Compound & Symmetry & System & Theory & Conduction band minimum below the vacuum level [eV] & expt. \\
\hline
2H-GaAs & - & (11$\bar{2}$0)-oriented surface, 8.0 Å film & PBEsol & 3.8 & GaAs (F-43m): electron affinity = 4.07 eV (300 K) \\
cubic BeTe & F$\bar{4}$3m, cubic & (110)-oriented surface, 17.8 Å film & r²SCAN+D4 & 3.4 & - \\
Al2O3 & Pbcn & (010) surface, 9.6 Å film & PBEsol & 3.9 & Al2O3 (amorphous): electron affinity = 3 eV \\
scotlandite (PbSO$_{3}$) & - & (010)-oriented surface, 5.3 Å film & HSE06@PBE & 2.6 & - \\
wurtzite GaSb & - & (10$\bar{1}$0)-oriented surface, 14.9 Å film & LDA & 4.1 & GaSb (cubic, F-43m): electron affinity = 4.06 eV (300 K) \\
monoclinic In$_{3}$GaAs$_{2}$Sb$_{2}$ & Cm, monoclinic & (010)-oriented surface, 8.8 Å film & r2SCAN & 3.9 & - \\
orthorhombic Mg$_{5}$ZnO$_{6}$ & Cmmm, orthorhombic & (010)-oriented surface, 19.0 Å film & LDA & 1.8 & - \\
delta-CsPbI3 & Pnma & (010) surface, 9.5 Å film & PBEsol & 3.0 & - \\